DFT results

When CsK2BiF6 (space group #146) is calculated with r²SCAN+D3(BJ), the average electronic part of the relative permittivity is 2.157, the long-wavelength refractive index n_∞ averaged over polarisation directions is 1.469 and the double refraction (n_e − n_o) is -0.021.
We ran DFT (PBEsol) on Na2ZnGeTe4 (space group #82) (remark: doubtful) and found that its average electronic part of the relative permittivity is 7.620 and its long-wavelength refractive index n_∞ averaged over polarisation directions is 2.760.